Computed values

cubic GeTe, neutral v$_{\mathrm{Te}}$, supercell of 32 atoms / r2SCAN (remark: doubtful) / density of states within about 0.4 eV of the Fermi level 0.218 states/eV per atom
cubic K$_2$PdF$_6$ in #225 / HSE06@PBE / calculated band gap 4.42 eV